crystal & system & functional & result \\
\hline
second intermediate in the aqueous cleavage of the Ge-N bond of GeF3-NHGe(OH)3 (a cluster model of the oxidised surface of a nitride of Ge) by HF with H3O⁺ & 3 further explicit waters, etchant at 1 mol/L, its parts already together, associative path; at this point: adduct & B3LYP-D4/C-PCM & Ge–N distance to the leaving group 2.031 Å; d(Ge–O) of the new bond 1.797 Å; angle of the new bond relative to the bond to the leaving group 90 degrees \\
third intermediate in the aqueous cleavage of the Ge-N bond of GeF3-NH2 (a cluster model of the oxidised surface of a nitride of Ge) by HCl & 3 further explicit waters, etchant at 1 mol/L, its parts already together, associative path; at this point: adduct & B3LYP-D4/C-PCM & Ge–N distance to the leaving group 2.017 Å \\